First-principles data

Within hybrid DFT (HSE06), BaSrFe2Rh2P4 (C222) is found to have an average volume per atom of 18.0 Å3/atom.
Within PET-OMat-S (machine-learned potential), NbRhPb (F-43m) (remark: without LO-TO splitting) is found to have a highest optical phonon frequency at Γ of 202 1/cm.
Within hybrid DFT (HSE06), Ti2Bi5S12 (C2/m) is found to have a calculated band gap of 0.00 eV.
Ta4W3Al (Pmmm) was studied in EAM (force field), where its average volume per atom equals 17.2 Å3/atom.
Within DFT (r2SCAN), GaAlNP (P3m1) is found to have an average volume per atom of 15.5 Å3/atom.
Ba2Zr2AsP (Imma) was studied in DFT (r2SCAN) (remark: without LO-TO splitting), where its highest optical phonon frequency at Γ equals 275 1/cm.
Within DFT (r2SCAN), VW3 (Immm) (with the lattice vectors of TaW3) is found to have an e-ph coupling constant of 0.180 and an electronic mean free path at T = 300 K of 20.11 nm.
CdHgSe2 (Cm) (ε_biax = +1.5% in the (001) plane, all other strains zero) was studied in DFT (PBEsol), where its ΔE vs. the undeformed cell equals 4.294 meV/atom and its average in-plane stress (tensile positive) equals 1.561 GPa.
Within optB88-vdW, PdTe2 (Pnnm) is found to have an electronic density of states near the Fermi level (within about 0.2 eV) of 0.555 states/eV per atom.
Na2S5 (sodium pentasulfide) (C2/m) was studied in DFT (r2SCAN), where its orientationally averaged effective hole mass (harmonic average) equals 0.500 mₑ.
Within DFT (PBEsol), MgCd2Zn2Te5 (Imm2) is found to have an average volume per atom of 31.4 Å3/atom.
Within DFT (PBEsol), MnFe3 (Pm-3m) (remark: doubtful) is found to have an electronic density of states near the Fermi level (within about 0.2 eV) of 1.593 states/eV per atom, an average electron speed at the Fermi level of 2.838 10⁵ m/s and a maximum spin magnetic moment on a single atom of 0.000 μ_B.